Within r2SCAN on HSE06 geometries, Ni incorporated on the Si sublattice in 3C-SiC (F-43m) (3C polytype, charge 0, spin 1, about Cs symmetry, nucleus: Ni with 4 C at 1.95 to 1.96 Å, part of the defect and with the most spin) is found to have a spin-up minus spin-down electron count in the atom's Voronoi cell of 1.068 electrons.